According to HSE06, a neutral C vacancy defect (next to 5 Ta and 1 Ti) in Ta3TiVC5 [I4mm] (50-atom supercell, referenced to the pure elements) (remark: doubtful: it includes the strain energy of another functional's geometry) has an energy of formation of 0.33 eV.

At the PBEsol level, neutral antisite Ga on the Zn sublattice in SrYZn2Ga2 [P-3m1] (24-atom supercell, referenced to the pure elements) shows an energy of formation of -0.20 eV.

At the PET-OMat-S (machine-learned potential) level, neutral antisite Fe on the Ni sublattice in Mn3Fe3PtNi [P4mm] (32-atom supercell, referenced to the pure elements) shows an energy of formation of 0.14 eV.

According to r2SCAN+D3(BJ)-ATM, a neutral N vacancy defect (site 3 of 3) in ordered In0.6Al0.4N [R-3m] (40-atom supercell, referenced to the pure elements) has an energy of formation of 3.34 eV.

At the PBEsol level, a neutral Sn vacancy defect (4-fold site) in Sn2In3AuS8 [R3m] (28-atom supercell, referenced to the pure elements) shows an energy of formation of 0.66 eV.

At the BLYP level, neutral antisite W on the Mo sublattice (next to 8 W) in Nb2W4Mo3 [P-3m1] (36-atom supercell, referenced to the pure elements) (remark: doubtful: it includes the strain energy of another functional's geometry) shows an energy of formation of -0.03 eV.

According to r2SCAN, neutral antisite Sr on the Na sublattice (site 1 of 2) in Na2SrSnCl6 [R3] (30-atom supercell, referenced to the pure elements) has an energy of formation of -0.85 eV.

At the PBEsol level, a neutral Zr vacancy defect in a sheet of ZrBrCl (36-atom supercell, referenced to the pure elements) shows an energy of formation of 1.67 eV.

At the HSE06+D3(BJ) level, a neutral Te vacancy defect (site 1 of 4) in In8Te4Se3S [Pm] (32-atom supercell, referenced to the pure elements) (remark: doubtful: it includes the strain energy of another functional's geometry) shows an energy of formation of 2.46 eV.

According to r2SCAN+SOC, a neutral Ag vacancy defect in Ti3AgCu4 [Pmm2] (32-atom supercell, referenced to the pure elements) (remark: doubtful: it includes the strain energy of another functional's geometry) has an energy of formation of 1.03 eV.

At the PET-OMAD-S (machine-learned potential) level, neutral antisite W on the Ta sublattice (site 1 of 2) in Ta2WMoS8 [P3m1] (48-atom supercell, referenced to the pure elements) (remark: doubtful: it includes the strain energy of another functional's geometry) shows an energy of formation of 0.59 eV.

According to rev-vdW-DF2, neutral antisite Si on the Rh sublattice in SrRh4Si3 [P4/mmm] (32-atom supercell, referenced to the pure elements) (remark: doubtful: it includes the strain energy of another functional's geometry) has an energy of formation of 1.35 eV.

At the vdW-DF3-opt2 level, neutral Ar at an interstitial site in Rh2Cd5 [Pbam] (28-atom cell, Rh-rich growth conditions) (remark: doubtful: it includes the strain energy of another functional's geometry) shows an energy of formation of 3.86 eV.

According to HSE06, a neutral Sb vacancy defect (site 1 of 6) in Ga7PSb6 [P1] (28-atom supercell, referenced to the pure elements) (remark: doubtful: it includes the strain energy of another functional's geometry) has an energy of formation of 3.29 eV.

According to PBEsol, a neutral Hg vacancy in HgZnTe2 [Pna21] (32-atom cell, from the pure elements) has an energy of formation of 1.63 eV.

According to PET-OMat-S (machine-learned potential), a neutral Pb-on-Se antisite (site 2 of 4) in Pb4SnSe4Te [Cm] (30-atom cell, from the pure elements) has an energy of formation of 2.65 eV.

At the r2SCAN+rVV10 level, neutral C at an interstitial site in WNi2 [P6/mmm] (36-atom cell, Ni-rich growth conditions) shows an energy of formation of 0.39 eV.

At the PBEsol level, a neutral Ga vacancy defect (site 2 of 2) in Ga2AlSb3 [P63mc] (36-atom supercell, referenced to the pure elements) (remark: doubtful) shows an energy of formation of 1.98 eV.

According to r2SCAN+SOC, a neutral vanadium vacancy defect (site 1 of 2) in Ta2WV3C6 [C2/m] (24-atom supercell, referenced to the pure elements) has an energy of formation of 4.27 eV.

According to r2SCAN-L, neutral antisite Zr on the Al sublattice (next to 5 Al, 8 Cu and 1 Zr) in ZrCu7Al5 [Cm] (26-atom supercell, referenced to the pure elements) (remark: doubtful: it includes the strain energy of another functional's geometry) has an energy of formation of 0.89 eV.

According to HSE06, neutral antisite In on the As sublattice in InGa2N2As [P3m1] (24-atom supercell, referenced to the pure elements) (remark: doubtful: it includes the strain energy of another functional's geometry) has an energy of formation of 1.78 eV.

At the LDA level, a neutral Br vacancy defect (site 1 of 2) in CsSnFBr2 [P-1] (30-atom supercell, referenced to the pure elements) (remark: doubtful: it includes the strain energy of another functional's geometry) shows an energy of formation of 3.50 eV.

According to r2SCAN, a neutral Cu interstitial in BaTlO6I [P312] (27-atom cell, from the pure elements) (remark: doubtful: a label or description may not fit the structure that was computed) has an energy of formation of 0.48 eV.

At the vdW-DF-cx level, a neutral Br vacancy defect in BaO6Br2 [C2/c] (36-atom supercell, referenced to the pure elements) (remark: doubtful: it includes the strain energy of another functional's geometry) shows an energy of formation of 1.01 eV.

According to PET-OMat-S (machine-learned potential), neutral antisite Si on the Mg sublattice in MgCu2SiS2Se2 [C2] (32-atom supercell, referenced to the pure elements) has an energy of formation of 3.57 eV.

At the AM05 level, a neutral Ag vacancy defect in TiAg2Al9 [P4/mmm] (48-atom supercell, referenced to the pure elements) (remark: doubtful: it includes the strain energy of another functional's geometry) shows an energy of formation of 0.50 eV.

At the LDA level, a neutral Pd vacancy (site 2 of 2) in Sc5Pd4Zn [P4/mmm] (40-atom cell, from the pure elements) (remark: doubtful: it includes the strain energy of another functional's geometry) shows an energy of formation of 2.49 eV.

According to PET-OMat-S (machine-learned potential), neutral antisite Ge on the Ir sublattice in Ca3Ir4Ge4 [I-43m] (33-atom supercell, referenced to the pure elements) has an energy of formation of 1.77 eV.

At the MACE-MPA-0 (machine-learned potential) level, a neutral O vacancy defect (next to 1 Al, 1 Cu and 2 Ga) in Cu2GaAlO4 [Pmma] (32-atom supercell, referenced to the pure elements) shows an energy of formation of 4.95 eV.

At the PBEsol level, a neutral As vacancy defect in Al6P4AsSb [Pm] (48-atom supercell, referenced to the pure elements) shows an energy of formation of 3.73 eV.

According to MACE-MPA-0 (machine-learned potential), a neutral Zr vacancy (site 2 of 2) in YHf2Zr3N6 [P-1] (36-atom cell, from the pure elements) has an energy of formation of 2.56 eV.

At the r2SCAN level, a neutral As vacancy (site 3 of 3) in Al7As5Sb2 [Cm] (28-atom cell, from the pure elements) shows an energy of formation of 4.17 eV.